Simulation summary

With r2SCAN+rVV10, we obtain for a free-standing (110) film of 8 cation layers cut from monoclinic (P21/c) ZrO2 (with 3 H2O taken up on each face per 39 Å² cell) (remark: not checked against measurements) a cation-plane spacing d(1–2), numbered from the outermost plane, mean of top and bottom of 1.575 Å, a cation-plane spacing d(2–3), numbered from the outermost plane, mean of top and bottom of 2.075 Å, a cation-plane spacing d(3–4), numbered from the outermost plane, mean of top and bottom of 1.553 Å and a cation-plane spacing d(4–5), numbered from the outermost plane, mean of top and bottom of 2.098 Å. Calculations on a free-standing (100) film of 6 cation layers cut from non-polar orthorhombic (Pbcn) HfO2 (indexed on a 4.9 × 5.7 × 5.2 Å cell, in-plane lattice relaxed, with areas as cut, bare) with r2SCAN+rVV10 (remark: not checked against measurements) yield a cation-plane spacing d(1–2), numbered from the outermost plane, mean of top and bottom of 2.385 Å, a cation-plane spacing d(2–3), numbered from the outermost plane, mean of top and bottom of 2.392 Å and a cation-plane spacing d(3–4), numbered from the outermost plane, mean of top and bottom of 2.392 Å. Calculations on a substrate-free Hf0.5Zr0.5O2 film 8 cation layers thick, cut parallel to the (-101) plane of the monoclinic P21/c crystal (Hf and Zr in alternate planes, with 5 H2O taken up on each face per 35 Å² cell) with r2SCAN+rVV10 (remark: not checked against measurements) yield a cation-plane spacing d(1–2), numbered from the outermost plane, mean of top and bottom of 1.919 Å, a cation-plane spacing d(2–3), numbered from the outermost plane, mean of top and bottom of 2.016 Å, a cation-plane spacing d(3–4), numbered from the outermost plane, mean of top and bottom of 1.978 Å and a cation-plane spacing d(4–5), numbered from the outermost plane, mean of top and bottom of 1.968 Å.